Calculated properties

zirconium vanadium sulfide ZrVS4 [P-6m2, No. 187], -0.5% isotropic strain within the (0001) plane by HSE03 -> maximum atom-resolved spin moment 1.147 μB
lithium tantalum cobalt oxide Li4TaCo3O8 [R-3m, No. 166] by GGA-PBEsol (remark: doubtful) -> magnetic moment per atom 0.62 μ_B/atom
intermetallic MnCr2Co [P3m1, No. 156] by LDA (VWN) -> D(E) averaged from about 0.2 eV below to about 0.2 eV above EF 1.395 states/eV per atom, mean carrier speed at the Fermi energy 2.286 10⁵ m/s
ordered In0.125Ga0.875P [P3m1, No. 156], +2% isotropic strain within the (0001) plane by GFN1-xTB (tight binding) -> energy difference ΔE with respect to the unstrained lattice 8.412 meV atom⁻¹, direction-averaged in-plane stress σip (positive for tension) 2.846 GPa
zinc-blende BP by HSE -> calculated bandgap 1.95 eV; vs experiment: band gap 2.0 eV (298 K)
AlBrPRb [Cc, No. 9], +1% isotropic strain within the (100) plane by GGA-PBEsol -> energy difference ΔE with respect to the unstrained lattice 0.534 meV atom⁻¹, direction-averaged in-plane stress σip (positive for tension) 0.310 GPa
cesium niobium aluminum germanide Cs3NbAl2Ge3 [P-62m, No. 189] by PET-OMat-S (machine-learned potential) -> atomic volume 35.1 Å³/atom
CGeSiSn [P3m1, No. 156], -1.6% [11-20] uniaxial strain by LDA -> atomic volume 17.5 Å³/atom